DFT results

amorphous SiO$_2$ slab with an areal density of 4.1 OH per nm², etch step (*O)SiF3 + HCl(g) → *OH + SiClF3(g) (HCl breaking the last Si-O back bond; once the site has reacted with 1 HF), Si site, starting bonds (Å): F 1.56, F 1.57, F 1.57, O 1.59, cell 1.45 nm²
functional: rev-vdW-DF2//r²SCAN+rVV10
remark: r2SCAN+rVV10 missed its lab check on barriers; one patch of a glass that a learned potential made; one site of one small amorphous model; the surface is metastable, as it has a lower form
activation barrier (from the adsorbed state): 1.27 eV
transition-state energy (relative to the separated reactants): 0.95 eV
reverse barrier (from the adsorbed products): 0.90 eV